Calculated properties

| Compound | Case | Method | Remark | Result |
|---|---|---|---|---|
| Ru(0001), with a quarter layer of O in hcp hollows (2×2) | C atom (bonded to 3 H and Ga; C-Ga 2.03 Å) of intact adsorbed GaMe3, coverage 0.99 per nm² | RPBE ΔSCF on r2SCAN+rVV10 geometries | its lab check passed, but had no case like this; at best metastable, as a reacted form is lower | core-level C 1s binding energy (from the Fermi level, calibrated to one measured line) 282.85 eV |
| gaseous tetrakis(tert-butoxo)zirconium (Zr(OtBu)4) | C atom (bonded to 3 H and C; one of 12 alike), isolated gas-phase molecule | HSE06 ΔSCF on r2SCAN+rVV10 geometries | its lab check passed, but lacked some of these elements | core-level C 1s binding energy (from the vacuum level, calibrated to one measured line) 290.04 eV; core-level C 1s binding-energy shift (relative to C bonded to 4 H in gaseous CH4) -0.80 eV |
| dried amorphous SiO₂ surface with strained, exposed Si and a free OH density of 1.4 nm⁻² | C atom (bonded to 3 H and Si; C-Si 1.86 Å; one of 2 alike) of intact adsorbed SiMe3(OEt), adsorbate coverage of 0.69 per nm² | r2SCAN ΔSCF on r2SCAN+rVV10 geometries | its lab check passed, but had no case like this; one small patch, and a learned potential made the glass; the surface is metastable, as it has a lower form | core-level C 1s binding energy (from the vacuum level of the adsorbate-free surface, calibrated to one measured line) 290.59 eV |
| bare amorphous InGaZnO4 | C atom (in C6H15O3Si; bonded to 2 H, O and C; one of 3 alike) of reacted Si(OEt)4 (split into C6H15O3Si (on O and Zn) and C2H5O (on Zn)), coverage 0.86 per nm² | r2SCAN ΔSCF on r2SCAN+rVV10 geometries | its lab check passed, but had no case like this; one small patch, and a learned potential made the glass; other products may be lower | core-level C 1s binding energy (from the vacuum level of the adsorbate-free surface, calibrated to one measured line) 292.54 eV |